Q: What does PBEsol on rescaled r2SCAN geometries give for (111) cleavage through a layer of substitutional Ti on Al sites in cubic aluminium (Al) (space group Fm-3m, no. 225) (titanium sheet concentration 3.63/nm², equivalent to 1 in every 4 primitive planar cells, neutral supercell, split at an interlayer distance of 2.30 Å) (remark: not checked against measurements; may be of another magnetic state)?
A: The change in the rigid work of separation per Ti atom (from the pure crystal's) is 0.54 eV, the peak traction (in rigid separation, estimated at r2SCAN's peak opening) is 14.4 GPa and the relative change in the peak traction (from the pure crystal's, estimated at r2SCAN's peak opening) is 18.7 %.

Task: estimate the r2SCAN ΔSCF result for an In atom (neighbours O at 2.00, 2.10, 2.12, 2.18 and 2.22 Å; nearest metal Ga at 3.06 Å; 2.76 Å from the defect) at interstitial H (charge +1; as a hydroxyl; nearest metals Zn at 2.5 Å, In at 2.8 Å, In at 2.8 Å, Ga at 3.0 Å and In at 3.1 Å) in non-crystalline InGaZnO4 formed by cooling at 270 kelvin per picosecond (remark: not checked against measurements; a learned potential made the glass; without the cell's charged background, about 0.2 eV higher per unit of positive charge).
Answer: core-level In 3d binding-energy shift (relative to its element's mean in the defect-free film) 0.28 eV

Task: estimate the B2GP-PLYP-D3(BJ)//ωB97X-D3(BJ) result for the gas-phase dissociative ionization e⁻ + RuCp(allyl) → RuCp + allyl⁺ + 2 e⁻ (remark: not checked against measurements).
Answer: thermochemical threshold energy at 0 K 12.07 eV

Task: estimate the r2SCAN meta-GGA result for an In atom (neighbours O at 2.00, 2.09, 2.10 and 2.11 Å; nearest metal Zn at 3.15 Å; 2.5 Å from the defect) at an O vacancy (charge +1; the missing O was bonded to 1 In, 1 Ga and 2 Zn; nearest metals Ga at 1.8 Å, Zn at 2.2 Å, In at 2.5 Å, Zn at 2.6 Å and Zn at 3.2 Å) in a-InGaZnO (In:Ga:Zn = 1:1:4) (remark: a learned potential made the glass; this form is never the stable one in HSE06).
Answer: net s spin on the atom (in its PAW sphere) 0.002 electrons, net p spin on the atom (in its PAW sphere) 0.000 electrons and net d spin on the atom (in its PAW sphere) 0.002 electrons